Crystal; Space group; System; Theory; Remark; Result; measured
MgS3Sn2; P-3m1; -; HSE06; doubtful: it includes the strain energy of another functional's geometry; ΔE_f -0.7 eV per atom; -
Mg4S3Te3Zn2; P1; -; r²SCAN; -; volume per atom 26 Å3/atom; -
Ca2MgO6Te; C2/m; -; PBEsol; -; "mean high-frequency relative permittivity 3.768; n_∞ (orientational average) 1.941"; -
In2Ga3As5; I-4m2; -; r²SCAN; -; "unit-cell parameter a 4.125 Å; unit-cell parameter c 29.34 Å; density 5.411 g/cm^3; average nearest-neighbor distance 2.504 Å"; -
ordered Sr0.5Ca1.5Si0.5Ge0.5O4; C2; -; rigid-ion Morse (force field); -; volume per atom 14 Å3/atom; -
AgLuS3Sr; Cmcm; -; PET-OMAD-S (machine-learned potential); -; volume per atom 22 Å3/atom; -
Hf2N2O; I4/mmm; -; PBEsol; -; static k value 13; -
AsLa3PSe; C2/c; -; r²SCAN+SOC; -; "density of states N(E) averaged over approximately E_F ± 0.4 eV 0.337 states/eV per atom; La3As2Se–La3P2Se mixing energy (Immm endmembers as reference) 1.607 meV atom⁻¹"; -
Al3Rh; Pm-3n; -; r²SCAN; -; density of states N(E) averaged over approximately E_F ± 0.2 eV 0.155 states/eV per atom; -
CoO6Pt3; Cmmm; pressure: 2 GPa; HSE06; not the ground state; minimum optical phonon frequency ω_min at the Γ point (imaginary modes negative) 107.9 cm-1; -
wurtzite CdSe; P63mc; ε_biax = +1.6% in the (11-20) plane; HSE06; -; theoretical smallest direct gap 1.419 eV; unstrained CdSe (hexagonal, P63mc): band gap = 1.75 eV (293 K)
LaOSe2Te; P4/nmm; -; r²SCAN; -; "C33 92.96 GPa; C44 19.81 GPa; ν_H 0.297; aggregate compressional wave velocity V_P 4.115 km/s; shear sound speed (polycrystalline) 2.209 km/s; Debye characteristic temperature from elastic data 254.7 K"; -
ordered Mg0.4Zn0.6S0.6Se0.4; R3m; -; LDA; -; theoretical smallest direct gap 1.560 eV; -
AlV3W2; P4/mmm; -; r²SCAN+SOC; -; volume per atom 14 Å3/atom; -
MoN; P63/mmc; -; r²SCAN; -; density of states N(E) averaged over approximately E_F ± 0.2 eV 0.353 states/eV per atom; -
Ge2Hf2NbTi; P-4m2; -; WC; -; density of states N(E) averaged over approximately E_F ± 0.2 eV 0.570 states/eV per atom; -
AuNi2Sn; Fm-3m; -; r²SCAN; -; bulk modulus B_0 167 GPa; -
ordered CsMg0.5Cd0.5Br3; Fm-3m; -; mBEEF; doubtful; hole effective mass (harmonic mean over directions) 1.307 m_e; -
AgCoTe4; P2/m; pressure: 0.5 GPa; HSE06; -; density of states N(E) averaged over approximately E_F ± 0.2 eV 0.279 states/eV per atom; -
ordered MgSe0.25Te0.75; R3m; -; SCAN+rVV10; -; ΔE_f -1.1 eV per atom; -
Cd3Hg2Se5; R3m; -1% biaxial strain in the (10-10) plane; PBEsol; -; minimum optical phonon frequency ω_min at the Γ point (imaginary modes negative) 17.35 cm-1; -
BaIn2O4; Fd-3m; -; PBEsol; -; static k value 11; -
AgAuBaF6; C2; -; r²SCAN-L; doubtful: it includes the strain energy of another functional's geometry; ΔE_f -2.1 eV per atom; -
CuPt2W; P4/mmm; -; PET-OMat-S (machine-learned potential); -; volume per atom 15 Å3/atom; -